DFT results

1. MoS2, two-dimensional structure: HSE06 electron affinity 4.00 eV
2. GeSb2S4, two-dimensional structure: rev-vdW-DF2 (remark: doubtful) electron affinity 6.13 eV
3. BiVBr6, two-dimensional structure: PBEsol electron affinity 5.43 eV
4. Bi3AsSe6, two-dimensional structure, uniaxial Δa/a0 = +4.8%, with a the shortest lattice vector: r²SCAN (remark: doubtful) electron affinity 5.49 eV
5. ZrSSe, two-dimensional structure: LDA electron affinity 5.45 eV
6. GeS, two-dimensional structure: HSE06@PBE electron affinity 3.09 eV
7. Sb4SeTe5, sheet, +1% biaxial strain in its plane: PBE0@PBE electron affinity 4.16 eV
8. ZrSnS4, two-dimensional structure: RPBE electron affinity 6.14 eV
9. ordered Hf0.5Zr0.5Si0.5Ge0.5Te4, two-dimensional structure: PBE electron affinity 3.97 eV
10. SnGePCl, two-dimensional structure: PBEsol electron affinity 4.42 eV
11. PbO, two-dimensional structure: HSE06 electron affinity 1.74 eV
12. GeSb2Se2Te2, sheet: LDA (remark: doubtful) electron affinity 5.58 eV
13. WS2, two-dimensional structure, strained -2% along both in-plane axes: HSE06 electron affinity 3.65 eV
14. FePTe3, sheet: rSCAN electron affinity 4.75 eV
15. ordered Hf0.5Ti0.5S2, two-dimensional structure: HSE06 electron affinity 5.32 eV
16. MgP2SnS6, two-dimensional structure, strained -1.6% along both in-plane axes: r²SCAN electron affinity 3.63 eV
17. In6TeSSe4, two-dimensional structure, in-plane uniaxial ε = +1.6%, ⊥ shortest lattice translation: HSE06@PBE (remark: doubtful) electron affinity 4.17 eV
18. ordered PdTe0.5Se0.5S, two-dimensional structure, strained -1% along both in-plane axes: r²SCAN (remark: doubtful) electron affinity 3.93 eV
19. GeSb2Te4, two-dimensional structure, in-plane uniaxial ε = -1%, ⊥ shortest lattice translation: HSE06@PBE (remark: doubtful) electron affinity 3.99 eV
20. Bi, two-dimensional structure: PBEsol electron affinity 3.52 eV
21. ZrMo2O8, two-dimensional structure, in-plane uniaxial ε = +1.6%, ⊥ shortest lattice translation: PBE+U electron affinity 5.33 eV
22. In3Ga5Se8, sheet: PBE (remark: doubtful) electron affinity 3.80 eV
23. MoW3Se6Te2, sheet, -1% uniaxial strain in its plane, at right angles to a shortest lattice vector: PBE (remark: doubtful) electron affinity 3.38 eV
24. SnSe2, two-dimensional structure: LDA electron affinity 5.38 eV